{"compound": "NbMo2S2Se4", "space_group": "Cm", "system": "isolated sheet, 2L", "method": "HSE06+D3(BJ)", "computed band gap [eV]": 0.0}
{"compound": "KB2PO6", "space_group": "P-1", "method": "DFT (r2SCAN)", "computed band gap [eV]": 5.7}
{"compound": "EuRu2As2", "space_group": "I4/mmm", "method": "DFT (PBEsol)", "computed band gap [eV]": 0.0}
{"compound": "Sc3Mn2PdGe3(010)", "space_group": "Amm2", "system": "5.6-Å-thick slab", "method": "HSE03", "remark": "not the ground state", "computed band gap [eV]": 0.0}